Calculated properties

With GLLB-SC, we obtain for CH4N2Se [P4/nmm, #129] a calculated lowest direct band-gap energy E_dir of 6.006 eV.
Calculations on C16H11ClO [P1, #1] (biaxial ε_∥ = +0.5%, (001) plane) with r2SCAN+D3(BJ) yield a calculated lowest direct band-gap energy E_dir of 2.385 eV.